Computed values

Formula & Space group & Case & Method & Remark & ¹³⁹La Fermi contact hyperfine coupling [MHz] & Anisotropic ¹³⁹La hyperfine coupling constant b (A∥ = a + 2b) [MHz] \\
\hline
A-type lanthanum sesquioxide & - & oxygen–germanium defect pair (O$_{\mathrm{i}}$–Ge$_{\mathrm{La}}$), charge 0, spin 1/2, about C1 symmetry, nucleus: La with 7 O at 2.37 to 2.67 Å, 2.63 Å from the atom with the most spin & DD-PBE0 on HSE06 geometries & this charge is never the stable one; the isotropic part lacks core polarization & -10.2 & 1.11 \\
HfZrO4 & Pc & La on Zr's site next to Sr on Hf's site, polar orthorhombic phase, Hf and Zr in alternate (001) planes, charge 0, spin 1/2, about C1 symmetry, nucleus: La with 8 O at 2.20 to 2.91 Å, part of the defect, 4.7 Å from the atom with the most spin & HSE06 hybrid DFT & the defect's images may have set the spin's place; the isotropic part lacks core polarization & 19.8 & 12.3 \\